Calculated properties

Q: What does PET-OMat-S (machine-learned potential) give for orthorhombic GaAlPSb (space group #25) (remark: without LO-TO splitting)?
A: The highest phonon wavenumber at q = 0 (without LO–TO splitting) is 381 1/cm.

Q: What does PBEsol give for orthorhombic Lu$_2$Sc$_2$InGa$_2$N$_7$ (space group #44)?
A: The calculated band gap is 0.94 eV.

Q: What does MACE-MPA-0+D3(BJ) (machine-learned potential) give for orthorhombic HfZrTi$_2$O$_8$ (hafnium zirconium titanium oxide) (space group #25) (ε_[001] = +1.2%, uniaxial)?
A: The elastic strain energy is 0.705 meV atom⁻¹ and the uniaxial stress (+ tensile, − compressive) is 1.457 GPa.

Q: What does MACE-MPA-0 (machine-learned potential) give for tetragonal CsScNb$_2$O$_7$ (cesium scandium niobium oxide) (space group #123) (remark: without LO-TO splitting)?
A: The highest phonon wavenumber at q = 0 (without LO–TO splitting) is 868 1/cm.

Task: estimate the EAM (force field) result for monoclinic PtAg$_2$Cu$_3$ intermetallic (space group #8).
Answer: Voigt–Reuss–Hill shear modulus 38.81 GPa and Young's modulus (Voigt–Reuss–Hill average) 106.1 GPa

Task: estimate the MACE-MPA-0 (machine-learned potential) result for cubic Ba$_3$NP (space group #221).
Answer: volume per atom 31.2 Å³/atom

Q: What does PBEsol give for MAX-phase Nb$_2$GaC?
A: The K$_0$ is 194 GPa.

Q: What does MACE-MPA-0+D3(BJ) (machine-learned potential) give for rhombohedral InLuO$_3$ (indium lutetium oxide) (space group #155)?
A: The volume per atom is 13.3 Å³/atom.

Q: What does PBE give for wurtzite AlP (space group #186) (remark: without LO-TO splitting)?
A: The highest phonon wavenumber at q = 0 (without LO–TO splitting) is 426 1/cm.

Q: What does PBEsol give for trigonal MgCd$_2$P$_2$ (magnesium cadmium phosphide) (space group #164) (at 6 gigapascals)?
A: The lattice parameter a is 4.064 Å, the cell length c is 6.523 Å, the mass density is 5.536 g/cm³, the average nearest-neighbor distance is 2.589 Å and the average distance from the Mg site to its 6 nearest neighbors is 2.719 Å.

Q: What does optB88-vdW give for hexagonal CoAg intermetallic (space group #187)?
A: The magnetization M is 0.83 μB/atom.

Task: estimate the PBEsol result for AgSbTeSe (space group R3m).
Answer: formation energy -0.12 eV per atom

Task: estimate the PET-OMAD-S (machine-learned potential) result for Ba2BiTaO6 (space group R-3) (-1% biaxial strain in the (0001) plane).
Answer: elastic strain energy 2.150 meV atom⁻¹ and average of the two in-plane principal stresses (tension taken as positive) -2.191 GPa

Q: What does PBEsol give for a sheet of AgBiCl$_4$ (silver bismuth chloride) (+4% uniaxial strain along the shortest lattice vector)?
A: The elastic strain energy is 5.144 meV atom⁻¹ and the σ$_{2D}$ (uniaxial, tensile positive) is 0.919 N/m.

Task: estimate the PET-OMAD-S (machine-learned potential) result for PbGe7 (space group P3m1).
Answer: wavenumber of the lowest-lying optical phonon at the Brillouin zone centre (negative if imaginary) 25.87 1/cm

Task: estimate the PBE+U result for monoclinic SrCoCrF$_7$ (strontium cobalt chromium fluoride) (space group #5).
Answer: largest single-site spin moment (m$_{max}$) 2.910 μ_B